PBEsol gives Zr₃RhCu₂Al₃ (space group P6̄2m) an elastic constant C33 of 190.4 GPa, an elastic constant C44 of 96.41 GPa and a Poisson's ratio (Hill average) of 0.292.